According to DFT (r2SCAN), intermetallic W₂RuIr [Pmma, orthorhombic] has an avg. Bader vol. (W) of 13.6 Å³, an avg. Bader vol. (Ru) of 15.1 Å³ and an avg. Bader vol. (Ir) of 17.0 Å³. At the r2SCAN+rVV10 level, RbMnP2Se7 [P1] shows an avg. Bader vol. (Rb) of 28.4 Å³, an avg. Bader vol. (Mn) of 11.6 Å³, an avg. Bader vol. (P) of 14.9 Å³ and an avg. Bader vol. (Se) of 32.5 Å³. At the DFT (r2SCAN) level, zinc blende LaN shows an avg. Bader vol. (La) of 23.8 Å³ and an avg. Bader vol. (N) of 20.2 Å³. At the DFT (r2SCAN) level, Pt2CrAl [P4/mmm] shows an avg. Bader vol. (Pt) of 21.2 Å³, an avg. Bader vol. (Cr) of 10.1 Å³ and an avg. Bader vol. (Al) of 5.9 Å³. According to DFT (r2SCAN), YMg2Au2Zn2 [R-3m] has an avg. Bader vol. (Y) of 15.9 Å³, an avg. Bader vol. (Mg) of 7.1 Å³, an avg. Bader vol. (Au) of 34.7 Å³ and an avg. Bader vol. (Zn) of 18.7 Å³. At the DFT (r2SCAN) level, NaCm(SO4)2 [P-1] shows an avg. Bader vol. (Na) of 9.1 Å³, an average QTAIM atomic volume of Cm of 16.3 Å³, an avg. Bader vol. (S) of 3.4 Å³ and an avg. Bader vol. (O) of 15.0 Å³. According to r2SCAN+rVV10, K2Sc2ZrTe6 [C2/m] has an avg. Bader vol. (K) of 22.8 Å³, an avg. Bader vol. (Sc) of 11.8 Å³, an avg. Bader vol. (Zr) of 15.1 Å³ and an avg. Bader vol. (Te) of 47.2 Å³. According to DFT (r2SCAN), Cu₄GeP₃Sr₂ [P4̄m2, tetragonal] has an avg. Bader vol. (Sr) of 17.0 Å³, an avg. Bader vol. (Cu) of 13.6 Å³, an avg. Bader vol. (Ge) of 18.8 Å³ and an avg. Bader vol. (P) of 21.2 Å³. According to r2SCAN+rVV10, AuSbSe3 [C2/m] has an avg. Bader vol. (Au) of 22.1 Å³, an avg. Bader vol. (Sb) of 21.8 Å³ and an avg. Bader vol. (Se) of 30.2 Å³. At the DFT (r2SCAN) level, intermetallic Ba₉Sr₄Ca₂ [P3̄m1, trigonal] shows an avg. Bader vol. (Ba) of 57.0 Å³, an avg. Bader vol. (Sr) of 60.6 Å³ and an avg. Bader vol. (Ca) of 78.4 Å³. According to DFT (r2SCAN), CaMoN₂O [P1, triclinic] has an avg. Bader vol. (Ca) of 11.8 Å³, an avg. Bader vol. (Mo) of 9.7 Å³, an avg. Bader vol. (O) of 12.6 Å³ and an avg. Bader vol. (N) of 13.7 Å³. According to DFT (r2SCAN), NaTlHfF6 [P-31c] has an avg. Bader vol. (Na) of 8.3 Å³, an avg. Bader vol. (Tl) of 32.8 Å³, an avg. Bader vol. (Hf) of 9.8 Å³ and an avg. Bader vol. (F) of 18.1 Å³.